Within PBEsol + transition-state theory with an assumed prefactor, the Si_i defect in Mo3Si (Pm-3n, #223) (remark: the same calculation in r2SCAN missed its lab check on diffusion in compounds; its lowest form is Si on Mo's site plus Mo interstitial; a lower path may exist; the path's top is no true saddle, so the barrier is a little low) is found to have a log10 of the defect's own diffusion coefficient in cm²/s at 300 °C of -6.9.
aminated monoclinic HfO2(001), with 3.8 bridging NH2 and 3.8 bridging OH per nm² was studied in HSE06//r2SCAN+rVV10 (remark: the surface is metastable, as it has a lower form; a thin slab's edges, which may be those of its other face), where its valence band maximum relative to the vacuum level equals -6.57 eV and its conduction band minimum relative to the vacuum level equals -1.33 eV.
An O atom (bonded to 4 In; 2.65 Å from the defect) at an O vacancy holding one H (charge +1; as H on metal; the missing O was bonded to 4 In; nearest metals In at 2.0 Å, In at 2.1 Å, In at 2.4 Å, In at 2.4 Å and In at 3.7 Å) in amorphous In2O3 was studied in HSE06 on r2SCAN geometries (remark: such values missed their lab check; a learned potential made the glass), where its quadrupole coupling C_Q of ¹⁷O equals 1.34 MHz.
The reaction SiH4(g) + H* → SiH3* + H2(g) (exchange with a surface group; the molecule's Si atom gives one of its own H atoms to the leaving group, and takes the surface's) at a surface Si atom on H-covered Si(001)-2×1, with one Ge atom just under the site (2.36 nm² cell) was studied in RPBE//r2SCAN+rVV10 (remark: not checked against measurements), where its adsorption energy before reaction (negative if bound) equals 0.18 eV, its reaction energy (from the separated reactants to the separated products) equals 0.01 eV, its reaction energy (from the separated reactants to the adsorbed products, before desorption) equals 0.06 eV and its desorption energy of the gaseous product equals -0.05 eV.
molybdenum substituting for selenium in a free-standing 2H Janus MoSSe single layer was studied in r2SCAN+rVV10 + SOC (remark: such values missed their lab check), where its transition level above valence band (+1/0) equals 0.32 eV, its transition level below conduction band (+1/0) equals 1.28 eV, its transition level relative to the vacuum level (+1/0) equals -5.50 eV, its transition level above valence band (0/-1) equals 1.27 eV, its transition level below conduction band (0/-1) equals 0.33 eV and its transition level relative to the vacuum level (0/-1) equals -4.54 eV.
Within r2SCAN + SOC, Ta3Ge (I-4) (r2SCAN structure) is found to have a product ρλ of resistivity and mean free path (constant mean free path, along a) of 40.7 ×10⁻¹⁶ Ω m², a product ρλ of resistivity and mean free path (constant mean free path, along c) of 48.5 ×10⁻¹⁶ Ω m² and a product ρλ of resistivity and mean free path (constant mean free path, from the conductivity's mean over directions) of 43.0 ×10⁻¹⁶ Ω m².
Within DFT-r2SCAN, cleavage along the (110) plane of WSi2 (I4/mmm, #139) (C11b structure, cleaved between layers 2.27 Å apart, both surfaces terminated by W and Si) is found to have a rigid separation energy (at a rigid opening of 1.05 Å) of 3.268 J/m², a rigid separation energy (at a rigid opening of 1.4 Å) of 4.083 J/m², a rigid separation energy (at a rigid opening of 1.9 Å) of 4.684 J/m², a rigid separation energy (at a rigid opening of 2.6 Å) of 4.985 J/m², a rigid separation energy (at a rigid opening of 3.6 Å) of 5.124 J/m² and a rigid separation energy (rigidly separated, far apart) of 5.174 J/m².
A C atom (bonded to 3 H and C) of intact adsorbed EtOH on clean Cu(100) surface (surface coverage 0.99 nm⁻²) was studied in r2SCAN ΔSCF on r2SCAN+rVV10 geometries (remark: not checked against measurements; the hole is probably overscreened in this small cell), where its core-level C 1s binding-energy shift (relative to C bonded to 3 H and C in gaseous EtOH, after adding the adsorbate-free surface's work function) equals -1.11 eV and its final-state (screening) part of the C 1s shift (relative to C bonded to 3 H and C in gaseous EtOH, after adding the adsorbate-free surface's work function) equals -2.20 eV.
Within DFT-HSE06, interstitial oxygen near the interface of SiO2 on Si3N4 (host a-Si3N4, depth from interface 1: 2.4 Å, bonded neighbors: 2 Si at q = 0, 2 Si at q = -2) (remark: one site in one model; a metastable level; this method missed its lab check) is found to have a transition level above valence band of amorphous Si3N4 (0/-1) of 2.37 eV, a transition level below conduction band of amorphous Si3N4 (0/-1) of 2.07 eV, a transition level above valence band of amorphous SiO2 (0/-1) of 4.79 eV, a transition level below conduction band of amorphous SiO2 (0/-1) of 2.69 eV, a transition level above valence band of amorphous Si3N4 (-1/-2) of 1.48 eV and a transition level below conduction band of amorphous Si3N4 (-1/-2) of 2.97 eV.
Within optB88-vdW//r2SCAN+rVV10, tetrakis(dimethylamido)molybdenum adsorbed on a full inhibitor layer of bis(dimethylamino)dimethylsilane (bound by SiMe2(NMe2)2 → SiC6H17N2* + ½ H2; 2.0 per nm²), less one molecule per cell, on bare Mo(110) (1.54 nm² cell) (remark: not checked against measurements; the inhibitors move aside, over an unknown barrier) is found to have a molecular adsorption energy (negative if bound) of -1.65 eV.
Within r2SCAN+rVV10 on rescaled rev-vdW-DF2 geometries, C in place of one Ti atom in the top plane of the Si/Ti-terminated C54-TiSi2(131) surface (axes a < b < c, C relaxes off the site) (remark: the same calculation in rev-vdW-DF2 missed its lab check on pure metals; metastable, as the impurity lies lower away from the site) is found to have a substitution energy (C taken from gaseous CH4 minus 2 H2, Ti returned to solid Ti) of 4.42 eV and a segregation energy (from the like site 4.6 Å deep, negative if this site is favored) of -2.23 eV.
Within r2SCAN+rVV10, GeH4 adsorbed on α-cristobalite SiO2(101) with 2.4 OSiMe3 and 2.4 OH per nm² (coverage 0.61 per nm², intact) (remark: one of several forms of this termination) is found to have a net Bader charge on the adsorbate of 0.02 e and a vacuum level shift on adsorption of 0.06 eV.
monatomic hydrogen adsorbed on the Si-terminated (112) facet of tetragonal-phase MoSi2 after adsorption of 7.3 nitrogen atoms per square nanometer (cell cross-section 1.24 nm^2) was studied in rev-vdW-DF2 (remark: this method missed its lab check on clean surfaces; the surface itself rearranges; the layer has a lower arrangement that the search missed; may include a further rebuilding of the surface), where its formation energy (against H2(g)) equals -0.54 eV and its change in adsorption energy from the clean surface (positive if weaker) equals -0.02 eV.
Within r2SCAN+rVV10, the etch step (*Si)2(*SiBr)SiBr + HCl(g) → (*Si)2SiBrCl + *SiHBr (HCl breaking the Si-Si dimer bond) on Si(100)-(2×1):Br with one Br per dimer atom (supercell cross-section 1.18 nm²) is found to have a Si-Cl distance at the transition state (a bond that the reaction forms) of 3.11 Å, a Si-H distance at the transition state (a bond that the reaction forms) of 1.73 Å, a Cl-H distance at the transition state (a bond that the reaction breaks) of 1.84 Å, a Si-Si distance at the transition state (a bond that the reaction breaks) of 2.92 Å and a lower bound on the transition state's imaginary frequency of 678 cm-1.
Si3Ge (P-4m2) with Sn on 0.694% of the Si sites (2.5×10²⁰ cm⁻³) (ordered alloy, periodic array of neutral dopants, site beside 2 Si and 2 Ge, at the undoped r2SCAN lattice, site symmetry mm2, no spin-orbit coupling) was studied in LAK on r2SCAN geometries (remark: not checked against measurements; another form is close in energy, and other methods may prefer it), where its shift of the valence band edge on doping (aligned at the host's cores) equals 0.015 eV, its spectral weight kept by the valence band edge equals 98 %, its share of the valence band edge on Sn equals 1.7 %, its shift of the conduction band edge on doping (aligned at the host's cores) equals 0.000 eV, its spectral weight kept by the conduction band edge equals 100 % and its share of the conduction band edge on Sn equals 0.6 %.
An O atom (bonded to 1 In and 2 Ga at 1.87 to 2.15 Å) in amorphous InGaZnO4 (defect-free, quenched sample 1) was studied in HSE06 on r2SCAN geometries (remark: such values missed their lab check; a learned potential made the glass), where its quadrupole coupling C_Q of ¹⁷O equals 5.71 MHz.
Within DFT-r2SCAN, an O atom (bonded to 4 In; 3.03 Å from the defect) (the higher in coupling of 2 such) at an O vacancy holding one H (charge +1; as H on metal; the missing O was bonded to 3 In and 1 Zn; nearest metals In at 2.0 Å, Zn at 2.5 Å, In at 2.6 Å, In at 2.8 Å and In at 3.0 Å) in amorphous In-Zn-O with In:Zn = 5:1 (remark: such values missed their lab check; a learned potential made the glass) is found to have a quadrupole coupling C_Q of ¹⁷O of 2.35 MHz and a field-gradient asymmetry η of 0.55.
gaseous ZnEtPh (name: ethyl(phenyl)zinc) was studied in ωB97M-V//ωB97X-D3(BJ) (remark: not checked against measurements), where its vertical ionization energy equals 8.86 eV and its adiabatic ionization energy equals 8.43 eV.
hcp Ru (10-11)[1-210] symmetric tilt boundary was studied in r2SCAN + Landauer transport (remark: this method missed its lab check), where its specific resistance equals 0.284 fΩ m², its mean electron reflection probability equals 31.5 % and its Landauer conductance per area equals 1.112 ×10¹⁵ S/m².
Within RPBE on r2SCAN+rVV10 geometries, single Ti atom on a freestanding 1L graphene sheet with no defects (remark: the same calculation in r2SCAN+rVV10 missed its lab check) is found to have a binding energy (at its deepest site, against the free atom, positive if bound) of 1.13 eV and an energy relative to the free atom (at the transition state for passing through) of 4.95 eV.
Within r2SCAN + a Boltzmann size-effect model, Heusler ScCu2In (J ⟂ [110] within the (001) surface plane, single crystal, Fuchs-Sondheimer-type diffuse surfaces with p = 0) (remark: not checked against measurements; its bulk resistivity comes from a calculation that missed its lab check) is found to have a thin-film resistivity at 295 K (5 nm thick) of 24.0 μΩ cm, a thin-film resistivity at 295 K (10 nm thick) of 19.2 μΩ cm and a thin-film resistivity at 295 K (20 nm thick) of 16.6 μΩ cm.
Within optB88-vdW//rev-vdW-DF2, *CH2CH + *O → *CH2C + *OH on W(110) (remark: not checked against measurements) is found to have a reaction energy (each species adsorbed separately) of 1.08 eV.
Within RPBE//rev-vdW-DF2, Cu4O3 (Fddd, #70) (remark: not checked against measurements; open d shells are described poorly without a U) is found to have a harmonic free energy of formation at 200 °C (from solid Cu and O2 gas at 1 bar) of -0.214 eV/atom, a harmonic free energy of formation at 300 °C (from solid Cu and O2 gas at 1 bar) of -0.177 eV/atom and a harmonic free energy of formation at 400 °C (from solid Cu and O2 gas at 1 bar) of -0.141 eV/atom.
Si2H6 adsorbed on Si-terminated TiSi(210) (axes b < c < a) was studied in r2SCAN+rVV10//rev-vdW-DF2 (remark: the same calculation in rev-vdW-DF2 missed its lab check on binding energies; an adsorbate has partly split), where its harmonic free energy of adsorption at 10 Pa (200 °C) equals -0.64 eV, its harmonic free energy of adsorption at 10 Pa (300 °C) equals -0.36 eV and its harmonic free energy of adsorption at 10 Pa (400 °C) equals -0.08 eV.
A Hf atom (in HfI3; bonded to 3 I, and to 3 O of the surface) of reacted HfI4 (split into HfI3 (on Al and O) and I (on Al)) on clean α-Al2O3(0001) slab (surface coverage 0.73 nm⁻²) was studied in r2SCAN on r2SCAN+rVV10 geometries (remark: other products may be lower; less sure, as electrons probably drifted into a level that the hole pulls down), where its Bader charge of Hf (with the core hole, counting its charge) equals 2.27 e and its adsorbate's gain of Bader electrons with the core hole (which overstates the charge transfer) equals 0.44.
Within scalar-relativistic r2SCAN, an isolated system of one neutral nickel atom and one neutral rubidium atom (spin treatment: unrestricted, state: lowest found) is found to have a net number of unpaired spins (2 Å apart) of 1, a net number of unpaired spins (2.2 Å apart) of 1 and a net number of unpaired spins (2.4 Å apart) of 1.
Within DFT-r2SCAN, an O atom (bonded to 3 Ga at 1.84 to 1.98 Å) in amorphous indium gallium zinc oxide with an atomic ratio of In:Ga:Zn = 2:2:1 (non-defective cell, melt-quench realization 7) (remark: such values missed their lab check; a learned potential made the glass) is found to have a quadrupole coupling C_Q of ¹⁷O of 4.74 MHz and a field-gradient asymmetry η of 0.65.
Within HISS, interstitial F in amorphous In-Ga oxide (In:Ga = 1:1) (at a site where it rests at charge -1 as a fluoride ion, with F bonded to Ga at 1.99 Å, In at 2.11 Å, Fermi level at the conduction band minimum, against ½F2) (remark: a learned potential made the glass; not checked against measurements; one site in one model) is found to have a formation energy (charge -1) of -3.58 eV.
the reaction Ni(Me-amd)2* → Ni(Me-amd)* + Me-amd* on Al/Ni-terminated NiAl(110) (Me-amd: N,N'-dimethylacetamidinate) was studied in harmonic transition-state theory on RPBE//rev-vdW-DF2 (remark: the saddle has no imaginary mode on a rigid slab), where its log10 of the forward rate constant in s⁻¹ (200 °C) equals 8.7, its log10 of the forward rate constant in s⁻¹ (300 °C) equals 9.4, its log10 of the forward rate constant in s⁻¹ (400 °C) equals 9.9, its log10 of the backward rate constant in s⁻¹ (300 °C, per site at unit coverages) equals 4.0 and its log10 of the reaction probability per collision from the gas (300 °C) equals -4.2.
The Zn_Ga defect in monoclinic Ga2O3 (tetrahedrally coordinated Ga site, charge state -1, free-carrier scattering neglected, defect concentration 1 × 10²⁰ cm⁻³) was studied in HSE06 (partly with r2SCAN force constants) + T-matrix and Boltzmann transport (remark: the same calculation in r2SCAN missed its lab check on dopants that give free carriers; the defect's scattering is probably a little low; the longest shear waves are probably too slow), where its mean phonon-defect scattering rate (1 THz) equals 0.084 ns⁻¹.
the reactant complex of the gas-phase abstraction MoH2Cp2 + OH → MoHCp2 + H2O (doublet state) was studied in ωB97X-D3(BJ), where its entropy at 298 K and 1 bar relative to the separated reactants equals -116.1 J/(mol K), its Mo-O distance (additional bond between the two reactants) equals 2.01 Å, its Mo-O Mayer bond order (additional bond between the two reactants) equals 0.96, its total Hirshfeld charge on the first reactant's atoms equals 0.29 e and its net spin population on the first reactant's atoms equals 0.99.
S substituting for Al at the Σ5 (310)[001] symmetric tilt grain boundary in CsCl-type IrAl (substituting for Al 0.3 Å from the boundary plane, one solute atom per 0.85 nm²) was studied in DFT-r2SCAN (remark: not checked against measurements; the solute relaxes over 1 Å off that site), where its segregation energy from a substitutional site in bulk IrAl (negative if bound) equals -1.72 eV.